Simulation summary

According to HSE06 (relaxed in HSE06), interstitial hydrogen in amorphous SnO2 (156-atom sample no. 4, Fermi level at the conduction band minimum, against ½H2) (remark: a learned potential made the glass; the activation energy is too high, to judge by measurements on In-Ga-Zn oxides) has a lowest formation energy plus long-range migration barrier (charge +1) of -0.71 eV.